Within r2SCAN, neutral Cu_i in tetragonal Si11C in P-4m2 (48 atoms/cell) is found to have a max. displacement of host atoms of 0.096 Å. trigonal ZnHfN2(11-20) in P3m1 (slab thickness = 6.5 Å) was studied in HSE12, where its calculated bandgap equals 3.40 eV. A neutral Pd-on-Ni antisite in PdNiIn2 in Fm-3m (32-atom cell, from the pure elements) was studied in r2SCAN, where its formation enthalpy equals -1.01 eV. Within GFN1-xTB (tight binding), trigonal Si5C in P-3m1 is found to have a DOS within ~0.4 eV of EF of 0.086 states/eV per atom. rhombohedral Y4TeSe2 in R-3m was studied in LDA (remark: doubtful: it includes the strain energy of another functional's geometry), where its formation energy equals -1.45 eV per atom. Within r2SCAN-L, orthorhombic Hf2Ti2N in Cmmm (remark: doubtful: it includes the strain energy of another functional's geometry) is found to have a formation energy of -0.80 eV per atom. Nb2V3Fe in P63/mmc was studied in HSE06 (remark: doubtful: it includes the strain energy of another functional's geometry), where its formation energy equals 0.07 eV per atom. When HgS (phase not stated) is measured, the band gap is 2.0 eV (pigment vermilion). Within EV93, orthorhombic HgS in Pmmn is found to have a calculated bandgap of 0.45 eV. Neutral v_Ti in tetragonal ZrTiCu2Si4 in P4mm (32-atom supercell, elemental reference states) was studied in HSE06 (remark: doubtful: it includes the strain energy of another functional's geometry), where its formation enthalpy equals 3.98 eV. A (001) film of ZrAgAl (around 11 Å in thickness, indices relative to the ordered structure's axes, outermost Ag exchanged for Cu) was studied in HSE06, where its calculated bandgap equals 0.00 eV. Ti_Zr in cubic ZrRu3C in Pm-3m (site fraction 1/8) was studied in HSE12s, where its DOS within ~0.4 eV of EF equals 0.207 states/eV per atom. orthorhombic AgBi3O4Br2(110) in Amm2 (slab thickness = 7.8 Å) was studied in HSE12, where its valence band maximum below the vacuum level equals 6.14 eV. Within PBEsol, monoclinic In2TiF6(010) in C2/m (slab thickness = 7.5 Å) is found to have a valence band maximum below the vacuum level of 6.36 eV. Within PBEsol, Bi_Ge (site 3 of 4) in tetragonal ordered WGe0.8Si1.2 in I4mm (25% Bi substitution) is found to have a unit-cell edge length a of 3.228 Å, a lattice constant c of 43.67 Å, an average nearest-neighbor distance at the 10-coordinate dopant site of 3.201 Å and a change in cell volume per atom of 8.555 %. O_S (next to 2 Mo and 1 W) in orthorhombic W2TiMoS8 in Pmm2 (site fraction 1/32) was studied in rVV10, where its substitution energy E_sub equals -1.17 eV. Vanadium at the niobium position in rhombohedral ZrNb3O6 in R-3 (site fraction 1/12) was studied in HSE06, where its unit-cell edge length a equals 8.132 Å, its lattice constant c equals 14.44 Å, its average nearest-neighbor distance at the 5-coordinate dopant site equals 2.077 Å and its change in cell volume per atom equals -1.131 %. Ga4PSb3 in Cm was studied in PBEsol, where its calculated bandgap equals 0.00 eV. Within r2SCAN+D3(BJ)-ATM, monoclinic Au3Sn2Sb(010) in C2/c (slab thickness = 8.5 Å) (remark: doubtful: it includes the strain energy of another functional's geometry) is found to have a γ_surf of 0.81 J m⁻². Neutral v_Al in orthorhombic LaTi2AlO6 in Pmc2_1 (40 atoms/cell) was studied in PBEsol, where its DOS within ~0.4 eV of EF equals 0.432 states/eV per atom. Within HSE06, the (10-10) surface of NbMoCo4 in P-3m1 (12.1 Å film) (remark: doubtful: it includes the strain energy of another functional's geometry) is found to have a γ_surf of 2.49 J m⁻². Within HSE12s, Li_Cu (site 5 of 5) in monoclinic NiCu8Al3 in C2 (site fraction 1/32) is found to have a DOS within ~0.4 eV of EF of 0.259 states/eV per atom. Within HSE06, Rb2PdBr3I in Amm2 is found to have a GH of 5.38 GPa, a polycrystalline Young's modulus (Hill) of 13.51 GPa, a VRH Poisson's ratio of 0.255, an isotropic aggregate VP of 2.091 km s⁻¹, a transverse sound velocity vt of the polycrystalline aggregate of 1.199 km s⁻¹ and a Debye temperature from elastic constants of 115.2 K. Within HSE06, Lu_Sr in antiperovskite Sr3SnO (16.7% Lu substitution) is found to have a calculated HOMO-LUMO energy gap ΔEHL of 0.000 eV. cubic Cs2UBr6(111) in Fm-3m (slab thickness = 19.1 Å) was studied in PET-OMat-S (machine-learned potential), where its γ_surf equals 0.03 J m⁻². A sheet of trigonal HfW2O8 in P-3m1 (thickness 1 layer) was studied in HSE06+D3, where its cleaving energy equals 0.43 J m⁻². cubic Sr4O3 in P-43m was studied in AM05, where its isotropic aggregate VP equals 4.199 km s⁻¹, its transverse sound velocity vt of the polycrystalline aggregate equals 1.876 km s⁻¹ and its Debye temperature from elastic constants equals 213.2 K. Neutral v_As (next to 3 Al and 1 Ga) in monoclinic Al4GaP3As2 in Cm (30 atoms/cell) was studied in r2SCAN, where its net spin magnetization integrated over the cell equals 1 Bohr magnetons and its max. atomic spin moment ms equals 0.144 Bohr magnetons. Within PBEsol, tetragonal LaAu2Zn2 in I4/mmm is found to have a formation energy of -0.55 eV per atom. Zn_Sn in tetragonal RuSn2 in I4/mcm (site fraction 1/16) was studied in r2SCAN, where its DOS within ~0.4 eV of EF equals 0.606 states/eV per atom. Within r2SCAN, the (110) surface of Fe5Ga in C2/m (10.4 Å film) is found to have a calculated bandgap of 0.00 eV. ZrSnSiGeO8 in I-4m2 was studied in PBEsol, where its V/N equals 11.3 Å³ per atom. Within TASK, a sheet of tetragonal PH4Br in P4/nmm (N = 3 layers) is found to have a conduction-band effective mass of 0.86 m_e.